## MnP-type vanadium(II) sulfide, shear strain of +1.5% between the [001] and [100] directions
PET-OMAD-S (machine-learned potential) results
lowest optical phonon frequency at Γ (imaginary shown as negative): 147.2 cm^-1

## MoNbTa$_2$S$_8$ (Pmm2, orthorhombic)
r²SCAN+D3(BJ) results
lowest optical phonon frequency at Γ (imaginary shown as negative): 22.54 cm^-1